Calculated properties

We ran DFT-r2SCAN on HfTa on amorphous SiO2 (remark: a learned potential made the glass) and found that its Φm,eff is 3.798 eV, its separated-electrode WF is 3.409 eV and its unrelaxed W_sep is 3.145 J m-2.
When Fddd TiGe2(001) on F-43m ZnTe(110) is calculated with r2SCAN+rVV10 (remark: this method failed a lab check: work of separation), the work of separation (WoS) is 0.76 J m-2.
When NbCr2 on 4H-SiC(000-1) is calculated with r2SCAN with HSE06 band edges (remark: this method failed its lab check), the electron injection barrier is 1.34 eV and the hole injection barrier is 1.80 eV.
When Al0.4375Ga0.5625As/Al0.0625Ga0.9375As0.8125P0.1875 on GaAs(001) is calculated with HSE06 with spin–orbit coupling, the conduction-band edge of Al0.0625Ga0.9375As0.8125P0.1875 above that of Al0.4375Ga0.5625As is -0.227 eV, the valence-band edge of Al0.4375Ga0.5625As above that of Al0.0625Ga0.9375As0.8125P0.1875 is -0.164 eV, the theoretical band gap Eg of Al0.4375Ga0.5625As is 1.916 eV and the theoretical band gap Eg of Al0.0625Ga0.9375As0.8125P0.1875 is 1.525 eV.
We ran r2SCAN+rVV10 with HSE06 band edges on CuZn(110) on a B-type pentoxide-structured Nb2O5(111) substrate and found that its electron injection barrier is 0.52 eV.
We ran r2SCAN with HSE06 band edges on V2H on diamond(001) (remark: this method failed its lab check) and found that its electron injection barrier is 3.65 eV and its hole injection barrier is 1.65 eV.
When P6/mmm BaAg5(10-10) on Fm-3m YSb(100) is calculated with r2SCAN+rVV10, the work of separation (WoS) is 1.09 J m-2, the smallest cross-interface atomic separation is 2.64 Å and the contact potential is 0.06 eV.
When Sc3Si5 on Si(001), with C segregated at the interface is calculated with r2SCAN with HSE06 band edges (remark: this method failed its lab check), the electron injection barrier is 0.03 eV and the hole injection barrier is 1.09 eV.
We ran r2SCAN with HSE06 band edges on a Ca3Co gate electrode on a-HfSiO4 (remark: a learned potential made the glass; doubtful) and found that its hole injection barrier is 5.258 eV.
When CaCd2Sb2(0001) on top of cubic ZrO2(111) is calculated with r2SCAN+rVV10, the work of separation (WoS) is 0.45 J m-2, the smallest cross-interface atomic separation is 2.45 Å and the potential step due to the interface dipole is 0.57 eV.
When V on BeTe(001) is calculated with r2SCAN with HSE06 band edges (remark: this method failed a lab check: a barrier's change between two contacts on one III–V crystal; this method failed a lab check: a barrier's change between two nitrides or other such compounds on Si or Ge), the electron injection barrier is 2.11 eV and the hole injection barrier is 0.30 eV.
When Hf2Si on ZnO(0001) is calculated with r2SCAN with HSE06 band edges (remark: this method failed its lab check), the electron injection barrier is -0.24 eV and the hole injection barrier is 2.74 eV.
When LaYO3(100) on top of Pb2O3(10-1) is calculated with r2SCAN+rVV10, the work of separation (WoS) is 2.00 J m-2, the smallest cross-interface atomic separation is 2.14 Å and the potential step due to the interface dipole is -0.48 eV.
When hexagonal C(0001) on top of YPt3(111) is calculated with r2SCAN+rVV10, the work of separation (WoS) is 0.60 J m-2, the smallest cross-interface atomic separation is 2.86 Å and the contact potential is 0.06 eV.
When a crystalline Nb3TiN4 gate electrode on a-HfO2, with 7 interfacial O atoms per nm² is calculated with r2SCAN with HSE06 band edges (remark: a learned potential made the glass; doubtful), the hole injection barrier is 2.483 eV.
We ran r2SCAN+rVV10 with HSE06 band edges on Fm-3m YH2(111) on P63/mmc InGaO3(0001) (remark: this method failed a lab check: a barrier's change between two metals on one substrate) and found that its electron injection barrier is -0.45 eV and its hole injection barrier is 3.74 eV.